Computed values

MgCdZn2O4 in P-42m by SevenNet-0 (machine-learned potential) -> atomic volume 13.5 Å3/atom
ordered GaP0.2As0.8 in R3m, (0001)-plane biaxial strain: -0.5% by DFT-PBE -> lattice parameter a 4.010 Å, cell parameter along the c axis 49.46 Å, theoretical density 4.914 g/cm³, mean nearest-neighbour distance 2.447 Å, shortest P–neighbor distance in the first coordination shell 2.388 Å, distance from P to its farthest first-shell neighbor 2.433 Å
InAlO3 in R3, (0001)-plane biaxial strain: +2.25% by DFT (LDA) (remark: doubtful) -> hole effective mass (harmonic mean over directions) 2.931 m₀
stage-1 rubidium graphite by revPBE+D3(BJ) (remark: doubtful) -> N(E) within ~0.4 eV of EF 0.184 states/eV per atom